Calculations on Au₂Al₃ (space group P3̄m1) with r2SCAN yield a volume per atom of 17.7 Å³ per atom. With LDA, we obtain for VMo₃SSe₇ (space group Pm) (remark: doubtful: it includes the strain energy of another functional's geometry) a formation enthalpy of -0.75 eV per atom.